{"formula": "Y2Se2Te", "sg": "#71", "xc": "LDA", "theoretical band gap [eV]": 1.1}
{"formula": "MnPd5", "sg": "#65", "xc": "LDA", "DOS within ~0.2 eV of EF [states/eV per atom]": 1.251, "spin polarization P close to the Fermi level [%]": 16.24, "largest local magnetic moment (spin contribution) [μB]": 3.739}
{"formula": "In3AlP4", "sg": "#160", "xc": "GFN1-xTB (tight binding)", "lowest zone-center optical phonon frequency (negative if imaginary) [1/cm]": 38.20}
{"formula": "LiNbPtZn", "sg": "#216", "xc": "LC-ωPBE", "remark": "without LO-TO splitting", "highest optical phonon frequency at Γ [1/cm]": 449}
{"formula": "InAlP2", "sg": "#115", "case": "biaxial ε∥ = -1.5%, (100) plane", "xc": "r2SCAN", "remark": "without LO-TO splitting", "highest optical phonon frequency at Γ [1/cm]": 437}
{"formula": "Mg3TaN3", "sg": "#63", "case": "+2% (100) biaxial strain, out-of-plane dimension fixed", "xc": "MACE-MPA-0 (machine-learned potential)", "energy relative to the unstrained structure [meV atom⁻¹]": 6.465, "half-trace of the in-plane stress tensor (compression negative) [GPa]": 3.708}
{"formula": "CuCd2AlS4", "sg": "I-4", "xc": "B3PW91", "theoretical band gap [eV]": 2.5}
{"formula": "AgAuSn8", "sg": "#21", "xc": "vdW-DF-cx", "remark": "doubtful: it includes the strain energy of another functional's geometry", "E_form [eV per atom]": -0.1}